PBEsol on HSE06 geometries run on alpha-Al2O3 (#167), Au_Al center, charge 0, spin 1, about C3 symmetry, nucleus: Al with 6 O at 1.86 to 2.00 Å, 2.74 Å from the atom with the most spin finished: ²⁷Al nuclear quadrupole coupling constant (NQCC) = 3.48 MHz, site spin magnetisation (Voronoi-cell integration) = -0.003 electrons
r2SCAN-D4/SMD//B3LYP-D4 with no outer waters run on aqueous conversion of [Ce(C8H4O4)(H2O)8]⁺ (tricapped trigonal prismatic, doublet, ligand bound by 1 carboxyl O) to [Ce(C8H4O4)(H2O)7]⁺ (square antiprismatic, doublet, ligand bound by 1 carboxyl O), balanced by liquid water; ligand, in any protonation state: phthalate (remark: not checked against measurements; Ce's f orbital was held fixed, which can move it by several kJ/mol) finished: ΔG°(25 °C) = -0.3 kJ mol⁻¹
rev-vdW-DF2 run on the reaction Ni(EtCp)2(g) + 7 N2H4(g) → Ni(s) + 14 HCN(g) + 16 H2(g) (remark: this method missed its lab check, putting depositions too far uphill) finished: reaction energy (electronic) = 16.55 eV, ΔG_rxn (200 °C, each gas at 1 bar) = -2.51 eV, ΔG_rxn (300 °C, each gas at 1 bar) = -5.55 eV, ΔG_rxn (400 °C, each gas at 1 bar) = -8.65 eV
GGA-PBEsol run on polar Pca2₁ phase of Hf0.75Zr0.25O2 with 3.12 cat.% Ti, stress-free, one quasi-random Hf23Zr8TiO64 cell, uniform polarization reversal with the polar and spacer layers swapping roles (remark: the same calculation in r2SCAN+rVV10 missed its lab check; another path to the same state is lower; real films switch at far lower fields) finished: intrinsic coercive field from the maximum slope of the switching path, forward = 15.0 MV/cm, E_c,int from the path's maximum slope, backward direction = 15.5 MV/cm
r2SCAN ΔSCF run on zinc-blende InP (F-43m), N on P's site next to S on P's site, charge +1, atom: S with 4 In at 2.64 to 2.70 Å, part of the defect (remark: such values missed their lab check, which had only other elements; one k-point can split like atoms by about 0.3 eV) finished: S 2p XPS chemical shift vs. S on the P site (q = +1) = -0.07 eV, initial-state component of the S 2p XPS chemical shift, referenced to sulfur substituting for phosphorus in the +1 charge state = -0.05 eV, final-state screening term in ΔE_B(S 2p) relative to S_P(q = +1) = -0.02 eV
GGA-PBEsol run on zinc blende AlN with Sr on 8.33% of the cation sites and Ti on 8.33% of the cation sites, stress-free, one quasi-random Al40Sr4Ti4N48 cell (remark: not checked against measurements) finished: unit-cell dimension a = 4.480 Å
HSE06 + transition-state theory with r2SCAN prefactors run on interstitial O in amorphous In-Ga-Zn oxide (In:Ga:Zn = 1:2:1), mean over sites (remark: a learned potential made the glass; not checked against measurements; it may sooner change its charge at some sites; a lower hop is often missed) finished: log₁₀(k/s⁻¹) for the lowest-barrier hop of the excess oxide ion, q = -2, 100 °C = 1.2, log₁₀(k/s⁻¹) for the lowest-barrier hop of the excess oxide ion, q = -2, 250 °C = 4.6, log₁₀(k/s⁻¹) for the lowest-barrier hop of the excess oxide ion, q = -2, 400 °C = 6.6
rev-vdW-DF2 run on sublimation 1/2 In2(dmae)2(Me)4(s) → InC6H16NO(g), molecular crystal, space group Pna21 (remark: this method missed its lab check on differences between like compounds; probably too high, as the crystal has no thermal expansion or disorder) finished: S_gas − S_solid at 298 K and 1 bar = 214 J/(mol K)
TASK run on substitutional Cu on the Si site with added H near the SiO2/Si(001) interface, 3.6 Å into the Si from interface 1 (remark: one site in one model; not checked against measurements) finished: 0/-1 trap level above the silicon valence band edge = 0.52 eV
r2SCAN with half a core hole run on amorphous indium zinc oxide with an atomic In:Zn ratio of 1:3, O atom (neighbours Zn at 1.96 Å (which has 4 O), Zn at 2.01 Å (4 O), Zn at 2.03 Å (4 O), In at 2.14 Å (5 O)), defect-free, quenched sample 7, 1 eV broadening, energy scale calibrated to ZnO's measured peak (remark: not checked against measurements; a learned potential made the glass) finished: O K-edge absorption cross section at the 1st of 3 peaks = 1.16 Mb, O K-edge XAS intensity at the top of peak 2 of 3 (as a cross section) = 1.25 Mb, absolute height of the 3rd of 3 oxygen K-edge absorption peaks = 0.52 Mb
r2SCAN+rVV10//rev-vdW-DF2 run on HfNBr3* + H* → HfNBr2* + HBr* step on the (100) surface of HfN with mixed Hf/N termination (remark: the same calculation in rev-vdW-DF2 missed its lab check; freeing the products takes more than this barrier; a much lower path may exist; the path's real top is probably higher; only an estimate, as no saddle converged; a reactant or product has no intact minimum) finished: activation barrier from reactants adsorbed at infinite separation = 3.13 eV
rev-vdW-DF2 run on the reaction Ru(CH2CHCH2)2(cod)* → Ru(CH2CHCH2)(CH2CHCH)(cod)* + H* on Ru(0001) precovered with 7.5 CO per nm², 1.59 nm² cell, cod: 1,5-cyclooctadiene (remark: this method missed its lab check on clean surfaces' barriers; any barrier to entering the layer is left out) finished: TS energy vs. gas-phase reactant = -1.11 eV
r²SCAN run on SrF2 (Fm-3m), fluorite-type structure, in shear on (111) along [11-2], other stresses relaxed finished: energy increase ΔE relative to the unsheared crystal at 21% shear strain = 83.4 meV/atom
harmonic transition-state theory on optB88-vdW//rev-vdW-DF2 run on elementary step CH2CHCHCH* + * → CH2CHCCH* + H* on Rh(100) (remark: the same calculation in rev-vdW-DF2 missed its lab check on barriers) finished: log10 of the rate constant of the forward reaction in s⁻¹ at 200 °C = 10.4, log10 of the rate constant of the forward reaction in s⁻¹ at 300 °C = 10.9, log10 of the rate constant of the forward reaction in s⁻¹ at 400 °C = 11.2, log10 of the site-normalized backward rate constant in s⁻¹ at unit coverages, 300 °C = 7.1
HSE run on alpha-GaN, Ca_Ga-Fe_Ga complex, charge -1, spin 5/2, about Cs symmetry, nucleus: Ga with 4 N at 1.95 to 1.96 Å, 3.16 Å from the atom with the most spin finished: e²qQ/h for ⁶⁹Ga = 1.28 MHz, quadrupole asymmetry parameter = 0.07, site spin magnetisation (Voronoi-cell integration) = 0.007 electrons, s-projected spin magnetization within the atom's PAW sphere = 0.002 electrons, p-projected spin magnetization within the atom's PAW sphere = 0.003 electrons, N_d↑ − N_d↓ in the atom's PAW sphere = 0.003 electrons
ωB97X-D3(BJ) run on gaseous MnCp(CO)(NH3)⁺, sextet, cation of: ammine(carbonyl)(cyclopentadienyl)manganese (remark: a ground state's spin is unsure) finished: shortest Mn–C bond length (central atom to ligand) = 2.310 Å, maximum centre-to-ligand Mn–C distance = 2.421 Å, R_Mn–N = 2.178 Å, θ(C-Mn-Cp) = 118 degrees, C–Mn–N valence angle = 99 degrees, ∠(Cp_cent–Mn–N) = 143 degrees
r2SCAN+rVV10 run on wurtzite-type Al0.67Sc0.33N(0001) capacitor with Ti-terminated TiN(111) electrodes at zero bias, 8 cation planes thick, ordered alloy with zigzag chains of the rarer cation, rock-salt TiN strained to fit the film, abrupt single-domain model, with Sc in place of all the outermost cations at its top interface, polarized toward the top interface, at the interface that the polarization points toward (remark: not checked against measurements; the electrode is strained by up to 5.6%; the film reconstructed here) finished: number of contacts per unit area between film N and electrode Ti atoms = 10.9 per nm², shortest distance from a film nitrogen atom to an electrode titanium atom = 2.12 Å, average N(film)–Ti(electrode) contact distance = 2.12 Å, number of contacts per unit area between film Sc and electrode Ti atoms = 43.4 per nm², shortest distance from a film scandium atom to an electrode titanium atom = 2.92 Å, average Sc(film)–Ti(electrode) contact distance = 3.45 Å
r2SCAN+rVV10 run on α-cristobalite SiO2(101) at 4.9 NH2/nm², etch step (*O)3Si(NH2) + H2O(g) → (*O)2Si(NH2)(OH) + *OH (H2O breaking the Si-O back bond), 1.63 nm² cell (remark: the surface is metastable, as it has a lower form) finished: slab HOMO energy vs. vacuum before the reaction step = -5.93 eV, E_LUMO (slab, before reaction, vs. vacuum) = -0.49 eV, change in outward dipole moment per cell from the initial surface to the transition state = -0.04 e Å
GGA-PBEsol run on Ta (#229), random substitution of tantalum by indium, 12.0 per 100 lattice sites finished: rms displacement u_rms of atoms from their lattice sites = 0.09 Å, largest principal lattice strain in any cell vs. the perfect crystal at the same volume (±2 points) = 0.4 %
r2SCAN+rVV10 run on bare monoclinic ZrO2(-111), reaction InMe3 → InMe2* + Me* (dissociative adsorption), 1.33 nm² cell finished: slab HOMO energy vs. vacuum before reaction = -6.88 eV, pre-reaction slab LUMO (vs. vacuum) = -2.72 eV, change in the supercell dipole normal to the surface (positive outward), products adsorbed vs. before the step = 0.05 e Å
r2SCAN + harmonic transition-state theory run on a Ge dangling bond (backed by three Ge) near the interface of GeO2 on Ge(111), 1.0 Å into the Ge from interface 1, total charge 0, reaction: Ge• + H2 → Ge-H + H (remark: one path at one site in one model; the released atom ends up bonded, not free; may include a change elsewhere in the stack; only H's modes are counted; no tunnelling; not checked against measurements) finished: deuterium kinetic isotope effect (k_H/k_D) for the backward reaction at 125 °C = 3.0, deuterium kinetic isotope effect (k_H/k_D) for the backward reaction at 400 °C = 2.0
HSE06 ΔSCF on r2SCAN geometries run on sphalerite (ZnS), Ti_Zn center, charge +2, atom: Zn with 4 S at 2.30 to 2.46 Å, 3.9 Å from the defect (remark: such values missed their lab check, which had only other elements) finished: change in zinc 2p binding energy from its perfect-crystal value = 0.88 eV
PBE0-D3(BJ)/SMD//B3LYP-D4 run on cleavage of the Sn–O bond in the tin-oxo resist model cluster Sn(OH)3-OSn(OH)2CH3 by aqueous HCl, 3 further explicit waters, etchant at 1 mol/L, its parts already together, a path on which the metal first binds the new group (remark: this method missed its lab check; the change with temperature is unreliable; the metal has fewer neighbors than in many solids, so may react far more easily than its film; the metal may hold too few waters; ωB97M-V's barriers on metals are below measured ones; forms with a further bridge, which can be much lower, were left out) finished: log10 k (Eyring, per bond, k in s⁻¹, 80 °C, 1 M preassociated etchant) = 7.7
DD-RSH-CAM run on Ga7AlAs8 (F-43m), K on Al's site, an ordered alloy (remark: a further charge may be stable) finished: highest stable charge q = 0.00 e, lowest stable defect charge state = -2 e
HISS run on near-interfacial V_O in Si0.75Ge0.25(001)/SiO2/HfO2 (Si0.75Ge0.25 pseudomorphic to Si), 0.3 Å into the Si0.75Ge0.25 from interface 1, the upper (001) face of Si0.75Ge0.25 against SiO2, total charge 0, reaction: Si-Si + H2 → Si-H + H-Si (remark: one path at one site in one model; not checked against measurements) finished: forward activation energy = 2.55 eV, reverse energy barrier = 1.86 eV, energy difference between final and initial states, E_f − E_i = 0.69 eV
GGA-PBEsol run on bare β-Ga2O3(010), band of the antisymmetric C-H stretch of CH3 bonded to Si (4 modes per cell) at the reacting site after the step SiMe3(NMe2) → SiMe3* + NMe2*, 1.4 nm² cell (remark: such values missed their lab check in r2SCAN+rVV10; the product may have lower forms) finished: intensity-weighted average harmonic wavenumber = 3024 1/cm
ωB97M-V/SMD//B3LYP-D4 run on cleavage of the Si–O bond in the Ga silicate model cluster SiF3-OGa(OH)2(H2O) by aqueous HF in the presence of H3O⁺, 3 further explicit waters, etchant at 1 mol/L, its parts already together, associative path (remark: this method missed its lab check; the change with temperature is unreliable; the metal has fewer neighbors than in many solids, so may react far more easily than its film; the metal may hold too few waters; forms with a further bridge, which can be much lower, were left out) finished: largest free energy barrier at 80 °C measured from the reactants or any preceding minimum = 39.6 kJ mol⁻¹, log10 k (Eyring, per bond, k in s⁻¹, 80 °C, 1 M preassociated etchant) = 7.0
RPBE//rev-vdW-DF2 run on the reaction CHCCCHCO* → CHCCCH* + CO* on Ir(100) (remark: not checked against measurements) finished: Δ_rE for separately adsorbed species = -1.36 eV
optB86b-vdW run on heterobilayer with PtSe2 on top of polar CuBiP2S6, √3×√3 on 1×1 cells, rotated by 30°, the polar layer strained to fit, the polar layer's dipole towards PtSe2, which lies on its side with the Cu (remark: not checked against measurements) finished: valence band edge E_v relative to the vacuum above the top surface = -5.666 eV, conduction band minimum relative to the top vacuum level = -4.487 eV
transition-state theory with Eckart tunneling on ωB97M-V//ωB97X-D3(BJ) run on the gas-phase protolysis GeH4 + CH3C(O)OH → GeH3OC(CH3)(O) + H2 (remark: this method missed its lab check on rates) finished: log10 of the bimolecular rate constant in cm³/(molecule·s) at 100 °C (high-pressure limit) = -34.2, log10 of the bimolecular rate constant in cm³/(molecule·s) at 200 °C (high-pressure limit) = -29.7, log10 of the bimolecular rate constant in cm³/(molecule·s) at 300 °C (high-pressure limit) = -26.8, log10 of the bimolecular rate constant in cm³/(molecule·s) at 400 °C (high-pressure limit) = -24.7
HSE run on monoclinic HfO2, F_O-Sc_Hf complex, charge -1, spin 1/2, on the O site with 3 Hf at a mean 2.08 Å, about C1 symmetry finished: net unpaired spin on all fluorine atoms combined = 0.01 electrons, net unpaired spin on all hafnium atoms combined = 0.64 electrons, net unpaired spin on all oxygen atoms combined = 0.35 electrons, net unpaired spin on all scandium atoms combined = 0.00 electrons
PBE0-D3(BJ)/SMD//B3LYP-D4 run on wet-etch step in which aqueous OH⁻ breaks the Ge-H bond of SiGe (modeled as the cluster GeH(SiH3)(OH)-H), 3 further explicit waters, etchant at 1 mol/L, associative path (remark: this method missed its lab check; the change with temperature is unreliable; rough, as its top isn't a saddle; ωB97M-V's barriers for Ge and SiGe are far above those from measured etch rates) finished: decadic logarithm of the Eyring–Polanyi rate per bond in s⁻¹ at 80 °C with etchant at 1 mol dm⁻³ = -2.8